Calculated properties

r2SCAN meta-GGA predicts that Rb2AuInBr4 (P2/m) has a mean distance from the Au site to its 6 nearest neighbours of 3.332 Å.